(010)-oriented MnP-type palladium monogermanide surface, 3.6 Å film | DFT (PBEsol) | γ_surf: 1.1 J/m^2
PdFeV2 (space group P4/mmm) | DFT (PBE) | DOS within ~0.4 eV of EF: 1.150 states/eV per atom
InGa (space group Pm-3m), neutral In-on-Ga antisite, 32-atom cell | DFT (PBEsol) | mean outward relaxation of the nearest neighbours around the defect: 0.095 Å | largest displacement of a host atom: 0.095 Å
Al2Ga4P3Sb2As (space group Cm) | DFT (PBE) | V/N: 24 Å³ per atom
(010)-oriented Cd3SSeTe surface (space group Imm2), 11.1 Å film | DFT (PBE) | calculated band gap: 1.1 eV
(11-20)-oriented diniobium carbide surface (space group P-3m1), 6.3 Å film | DFT (PBE) | mean nearest-neighbour distance: 2.111 Å | slab thickness d between the centres of the outermost atoms: 4.575 Å | shortest nearest-neighbor distance: 2.072 Å
(110)-oriented zinc selenide surface, 8.1 Å film | HSE06 hybrid DFT | calculated smallest valence-to-conduction band gap at the same k-point: 2.874 eV [observed: bulk ZnSe (zincblende, F-43m): band gap = 2.67 eV]
(110)-oriented L10-ordered GaMn surface, 3.8 Å film | DFT (PBE) | WF: 4.3 eV
W2GeSi3 (space group Amm2), (010) surface, 4.6 Å film | PW91 (remark: doubtful: it includes the strain energy of another functional's geometry) | γ_surf: 2.0 J/m^2
Ge2SeTe (space group P21/m) | PET-OMAD-S (machine-learned potential) (remark: doubtful: it includes the strain energy of another functional's geometry) | formation energy per atom: -0.1 eV/atom
ordered W0.125Mo0.875N (space group Cm), neutral molybdenum monovacancy (site 4 of 5), 32-atom cell | DFT (PBE) | DOS within ~0.4 eV of EF: 0.430 states/eV per atom
CdPd5As (space group P4/mmm) | r2SCAN meta-GGA | DOS within ~0.4 eV of EF: 0.335 states/eV per atom
GaAl5Se3S3, freestanding sheet | DFT (PBE) | alloy formation energy referenced to the corresponding Ga2SeS and Al2SeS sheets: 4.749 meV/atom
Hf3Ge3N8 (space group R3), neutral N interstitial, 28-atom cell | DFT (PBE) | net spin magnetisation per cell: 1 Bohr magnetons | maximum local spin moment: 0.357 Bohr magnetons
AuCu3-type YSn3 (space group Pm-3m), (111) surface, 8.1 Å film | DFT (PBE) (remark: doubtful: it includes the strain energy of another functional's geometry) | γ_surf: 0.4 J/m^2
TlCsClBr (space group P4mm) | DFT (PBE) | V/N: 43 Å³ per atom
VYSi2 (space group Pmc21) | SevenNet-l3i5 (machine-learned potential) | formation energy per atom: -0.4 eV/atom
W3TaSi8 (space group P4/mmm), niobium replacing tungsten (site 2 of 2), 1 in 6 | r2SCAN meta-GGA | DOS within ~0.4 eV of EF: 0.212 states/eV per atom
GeSiO4 (space group I41md), (110) surface, 4.3 Å film | DFT (PBE) | calculated band gap: 3.2 eV
Si2GeN4 (space group P21/m), (010) surface, 5.9 Å film | DFT (PBE) | EA: 4.5 eV
(110)-oriented c-boron arsenide surface, 16.9 Å film | DFT (PBE) | γ_surf: 1.5 J/m^2
AlInSbBi (space group Pmm2) | optB88-vdW | V/N: 30 Å³ per atom
ilmenite-type LiAsO3 (space group R-3) | DFT (PBEsol) | calculated largest energy gap near the Fermi level: 3.644 eV | calculated energy gap between occupied and unoccupied states: 3.644 eV
(11-20)-oriented ordered Sn0.25Ge0.75 surface (space group R3m), 8.5 Å film, hydrogen-capped | DFT (PBE) | EA: 3.9 eV